Simulation summary

Compound  Space group  Functional  Calculated band gap [eV]
AlGa3S4I4  Cm  GW (G0W0 from r2SCAN)  3.09